{"formula": "2H-tungsten(IV) selenide", "sg": "P63/mmc", "case": "Pb replacing W (Pb_W)", "xc": "DFT-HSE06", "ZPL position for electron capture by a center of charge 0 [eV]": 0.91, "reorganisation energy λ for electron capture by a centre of charge 0 [eV]": 0.06, "free-to-bound emission peak (radiative electron capture, initial q = 0) [eV]": 0.85, "emission FWHM at room temperature for electron capture in charge state 0 [eV]": 0.13}
{"formula": "sinoite (disilicon dinitride oxide)", "case": "Ce replacing Si (Ce_Si)", "xc": "r²SCAN with HSE06 band edges", "remark": "not checked against measurements", "zero-phonon line for hole capture in charge state -1 [eV]": 3.78, "relaxation energy for hole capture in charge state -1 [eV]": 0.86, "avg. phonon energy (h⁺ capture at q = -1) [meV]": 89, "lower bound on the Huang–Rhys factor S for hole capture in charge state -1": 9.6, "classical activation barrier to radiationless hole capture at a centre of charge -1 [eV]": 2.48, "PL band width W(300 K) for hole capture by the -1 state [eV]": 0.67}
{"formula": "zirconium oxide", "sg": "Pca21", "case": "Pd at an interstitial site (Pd_i)", "xc": "DFT-HSE06", "remark": "a lower state may be missing; this method missed its lab check on levels", "zero-phonon line for hole capture in charge state 0 [eV]": 2.96, "relaxation energy for hole capture in charge state 0 [eV]": 1.66, "avg. phonon energy (h⁺ capture at q = 0) [meV]": 43, "lower bound on the Huang–Rhys factor S for hole capture in charge state 0": 38.9, "classical activation barrier to radiationless hole capture at a centre of charge 0 [eV]": 0.25, "luminescence band maximum for radiative capture of a hole by the defect with charge 0 [eV]": 1.30}
{"formula": "β-Si3N4", "sg": "P63/m", "case": "Fe on Si's site", "xc": "DFT-HSE06", "remark": "this method missed its lab check on levels", "zero-phonon line for hole capture in charge state -2 [eV]": 3.70, "relaxation energy for hole capture in charge state -2 [eV]": 0.62, "avg. phonon energy (h⁺ capture at q = -2) [meV]": 114, "lower bound on the Huang–Rhys factor S for hole capture in charge state -2": 5.4, "classical activation barrier to radiationless hole capture at a centre of charge -2 [eV]": 3.87, "luminescence band maximum for radiative capture of a hole by the defect with charge -2 [eV]": 3.09}
{"formula": "zinc-blende GaSb", "sg": "F-43m", "case": "interstitial Ti", "xc": "DD-RSH-CAM", "remark": "an unsure finite-size correction; a lower state may be missing; a charge may not be stable; this method missed its lab check on levels", "ZPL position for electron capture by a center of charge +2 [eV]": 0.74, "reorganisation energy λ for electron capture by a centre of charge +2 [eV]": 0.07, "free-to-bound emission peak (radiative electron capture, initial q = +2) [eV]": 0.67, "emission FWHM at room temperature for electron capture in charge state +2 [eV]": 0.14}
{"formula": "2H-aluminium nitride", "case": "Sc replacing Al (Sc_Al)", "xc": "DD-RSH-CAM", "ZPL position for electron capture by a center of charge +1 [eV]": 6.05, "reorganisation energy λ for electron capture by a centre of charge +1 [eV]": 0.86, "average vibrational quantum for electron capture by a centre of charge +1 [meV]": 75, "lower limit of the Huang-Rhys parameter for electron capture at q = +1": 11.5, "classical activation energy for non-radiative electron capture by a centre of charge +1 [eV]": 7.83, "free-to-bound emission peak (radiative electron capture, initial q = +1) [eV]": 5.19}
{"formula": "2H-molybdenum(IV) sulfide", "case": "Pb replacing Mo (Pb_Mo)", "xc": "DFT-HSE06", "zero-phonon line for hole capture in charge state -2 [eV]": 0.98, "relaxation energy for hole capture in charge state -2 [eV]": 0.04, "luminescence band maximum for radiative capture of a hole by the defect with charge -2 [eV]": 0.93, "PL band width W(300 K) for hole capture by the -2 state [eV]": 0.11}
{"formula": "h-BN", "sg": "P63/mmc", "case": "Au on B's site", "xc": "r²SCAN+rVV10 with HSE06 band edges", "zero-phonon line for hole capture in charge state -1 [eV]": 3.02, "relaxation energy for hole capture in charge state -1 [eV]": 0.37, "avg. phonon energy (h⁺ capture at q = -1) [meV]": 121, "lower bound on the Huang–Rhys factor S for hole capture in charge state -1": 3.1, "classical activation barrier to radiationless hole capture at a centre of charge -1 [eV]": 4.68, "PL band width W(300 K) for hole capture by the -1 state [eV]": 0.51}